Computed values

Task: estimate the HSE06+D3 result for C4H20Cl6Ir2O6 in P-1 (ε_[100] = -3%, uniaxial).
Answer: volume 10.9 Å³ per atom